{"formula": "(110) GaAs surface", "case": "slab thickness = 16.0 Å", "xc": "PET-OMat-S (machine-learned potential)", "surface energy [J/m²]": 0.54, "experiment": "surface energy = 0.87 J/m² ((110) face, fracture energy, fracture experiments)"}
{"formula": "(010) orthorhombic ordered Mg₀.₅Cd₀.₂₅Zn₀.₂₅O surface", "sg": "Amm2, orthorhombic", "case": "slab thickness = 12.0 Å", "xc": "PBE+D3", "electron affinity [eV]": 4.41}
{"formula": "trigonal Al₃PAs₂", "sg": "P3m1, trigonal", "case": "neutral P-on-Al antisite defect (P_Al) (next to 1 As and 3 P), in-plane biaxial strain of +1.2%, (0001) orientation (pseudocubic {111}), 24-atom simulation cell, elemental phases as reference", "xc": "PBE+D3", "remark": "doubtful: it includes the strain energy of another functional's geometry", "formation energy [eV]": 2.63}
{"formula": "(010) monoclinic TiGeSi surface", "sg": "C2/c, monoclinic", "case": "slab thickness = 12.5 Å", "xc": "GGA-PBEsol", "surface energy [J/m²]": 1.71}